| formula | space group | system | functional | result |
|---|---|---|---|---|
| O2 Pd1 Rb2 | Cmc2<sub>1</sub> | - | DFT-HSE06 | theoretical smallest direct gap 3.074 eV; hole mass (harmonic mean over directions) 2.098 m_e |
| Ge1 In1 Sb1 Te4 | R3m | +2% biaxial strain parallel to (0001), zero out-of-plane strain | TASK | theoretical smallest direct gap 1.006 eV |
| K1 Li1 Te2 Zn1 | I-4m2 | - | DFT-HSE06 | theoretical smallest direct gap 2.443 eV |
| AlAg2InO4 | P-3m1 | - | DSH | theoretical smallest direct gap 3.718 eV |
| Cd2 Hg1 Se3 | Imm2 | - | DFT-HSE06 | theoretical smallest direct gap 0.919 eV |
| Ba1 Cd1 O2 | Pnma | - | r²SCAN+D4 | theoretical smallest direct gap 1.573 eV |
| Cd2 Cl2 F4 In1 Tl1 | I4mm | under an applied pressure of 1 GPa | DFT-HSE06 | theoretical smallest direct gap 3.321 eV |
| RbScGeCl6 | P312 | - | GW (G0W0@PBE) | theoretical smallest direct gap 5.811 eV |